{"formula": "rhombohedral Zr₂Sn₂CGe₃", "sg": "R3m, rhombohedral", "xc": "SCAN", "remark": "doubtful: it includes the strain energy of another functional's geometry", "formation energy [eV/atom]": 0.21}
{"formula": "Zr3Pt", "sg": "P63/mmc", "xc": "MACE-MPA-0 (machine-learned potential)", "formation energy [eV/atom]": -0.42}